ZnHfN2 [I-42d], +2.4% biaxial strain in the (001) plane
functional: r2SCAN+D3(BJ)
softest optical mode frequency at q = 0 (negative if unstable): 143.7 cm⁻¹
mean high-frequency relative permittivity: 6.242
zero-frequency electronic refractive index (directional average): 2.498
Δn (n<sub>e</sub> − n<sub>o</sub>): 0.005

Co-Cu-Al compound Co<sub>3</sub>CuAl<sub>2</sub> [P4mm], (001) plane strained biaxially by +1.5%
functional: PBEsol+SOC
DOS near E<sub>F</sub> (about ±0.2 eV): 0.741 states/eV per atom
max. atomic spin moment m<sub>s</sub>: 1.358 μ_B
highest atom-resolved orbital moment m<sub>L</sub> in absolute value: 0.049 μ_B

magnesium cadmium zinc telluride (Mg<sub>2</sub>CdZnTe<sub>4</sub>) [Pmm2], +2.25% shear, axes [010] and [100]
functional: r2SCAN
elastic strain energy: 0.491 meV per atom
shear stress τ: 0.213 GPa

In3P2As [Imm2]
functional: PBEsol
ΔH<sub>f</sub>: -0.2 eV per atom

potassium lanthanum bismuth telluride (K<sub>2</sub>LaBiTe<sub>4</sub>) [P2/m]
functional: HISS
calculated energy band gap: 2.3 eV

Mg<sub>2</sub>SSe<sub>4</sub>Zn<sub>3</sub> [R3m], (10-10) plane strained biaxially by -0.8%
functional: PBEsol
remark: without LO-TO splitting
highest phonon wavenumber at q = 0 (without LO–TO splitting): 337 cm⁻¹

Sn3SeS5 [P3m1], +0.75% biaxial strain in the (0001) plane
functional: r2SCAN+D3(BJ)
elastic strain energy: 1.271 meV per atom
average in-plane stress (tensile positive): 1.138 GPa

La<sub>2</sub>OTe<sub>2</sub> [Ibam]
functional: r2SCAN
m<sub>h</sub>* (harmonic average over directions): 0.413 m0

sodium lithium copper sulfide (NaLiCu<sub>2</sub>S<sub>2</sub>) [Imm2]
functional: PET-OMat-S+D3(BJ) (machine-learned potential)
polycrystalline shear wave velocity: 2.789 km/s
Debye temperature from elastic constants: 373.2 K

AlNiCu4 [P4/mmm]
functional: HSE06
remark: without LO-TO splitting
highest phonon wavenumber at q = 0 (without LO–TO splitting): 278 cm⁻¹

Ag<sub>2</sub>In<sub>2</sub>Se<sub>5</sub>TeZr<sub>2</sub> [Pm]
functional: AM05
remark: doubtful: it includes the strain energy of another functional's geometry
enthalpy of mixing ΔH<sub>mix</sub> from the P21/m end members AgInZrTe<sub>3</sub> and AgInZrSe<sub>3</sub>: 20.92 meV per atom

AlB2-type YB2 [P6/mmm]
functional: PBEsol
ΔH<sub>f</sub>: -0.6 eV per atom

AlB<sub>2</sub>P<sub>3</sub> [P3m1], under uniaxial strain of -1.5% in the [0001] direction
functional: PBEsol
remark: without LO-TO splitting
highest phonon wavenumber at q = 0 (without LO–TO splitting): 770 cm⁻¹

InGa2BPN3 [Cm]
functional: HSE06
remark: without LO-TO splitting
highest phonon wavenumber at q = 0 (without LO–TO splitting): 1013 cm⁻¹

Pd-Ag-Au compound Pd<sub>9</sub>AgAu<sub>2</sub> [P-3m1]
functional: HSE06
DOS near E<sub>F</sub> (about ±0.4 eV): 0.759 states/eV per atom
Γ-point frequency of the computational cell's topmost phonon branch: 205.1 cm⁻¹
enthalpy of mixing ΔH<sub>mix</sub> from the Pm-3m end members Pd<sub>3</sub>Ag and Pd<sub>3</sub>Au: -3.371 meV per atom

lithium silver gold fluoride (Li<sub>3</sub>Ag<sub>2</sub>AuF<sub>6</sub>) [C2/m]
functional: PBEsol
softest optical mode frequency at q = 0 (negative if unstable): 77.93 cm⁻¹
mean high-frequency relative permittivity: 4.570
zero-frequency electronic refractive index (directional average): 2.138

B<sub>5</sub>N<sub>4</sub>P [I-4m2]
functional: GFN1-xTB (tight binding)
remark: without LO-TO splitting
highest phonon wavenumber at q = 0 (without LO–TO splitting): 1088 cm⁻¹

yttrium silver germanide (Y<sub>2</sub>AgGe) [Amm2]
functional: SCAN
DOS near E<sub>F</sub> (about ±0.2 eV): 0.572 states/eV per atom
average electron speed at the Fermi level: 3.048 10⁵ m/s

La-Pt-Zn compound LaPt<sub>2</sub>Zn<sub>3</sub> [P6/mmm]
functional: PBEsol
softest optical mode frequency at q = 0 (negative if unstable): 88.80 cm⁻¹
phonon contribution to the basal-plane electrical resistivity at 300 K: 23.30 μΩ-cm
ρ<sub>ph</sub>(300 K) along c: 6.234 μΩ-cm
electron-phonon coupling constant λ: 0.400
electronic MFP λ<sub>e</sub> (T = 300 K): 9.247 nm

In2Ga2PAs3 [P3m1], at 6 GPa
functional: HSE06
softest optical mode frequency at q = 0 (negative if unstable): 37.47 cm⁻¹

rhenium iron boride (Re<sub>3</sub>FeB<sub>4</sub>) [Pm]
functional: HSE06
calculated energy band gap: 0.0 eV

AgAuCd<sub>2</sub>Cs<sub>2</sub>Se<sub>4</sub> [C2/m]
functional: PBEsol
cell volume per atom: 30 A^3/atom

Al<sub>2</sub>As<sub>5</sub>BGaIn [Cm]
functional: MACE-MPA-0 (machine-learned potential)
cell volume per atom: 23 A^3/atom

CaF2-type Al<sub>2</sub>Pt, under uniaxial strain of -1.2% in the [111] direction
functional: rev-vdW-DF2
DOS near E<sub>F</sub> (about ±0.2 eV): 0.401 states/eV per atom
average electron speed at the Fermi level: 9.755 10⁵ m/s
elastic strain energy: 0.982 meV per atom
σ (uniaxial, tension positive): -1.450 GPa